Simulation summary

V_Si in 4H-carborundum (4H polytype, charge -3, spin 1/2, on the quasi-cubic site of Si, about Cs symmetry, nucleus: Si with 4 C at 1.84 to 1.90 Å, 1.84 Å from the atom with the most spin) was studied in DD-PBE0 on HSE06 geometries, where its net spin on the atom (in its Voronoi cell) equals 0.013 electrons.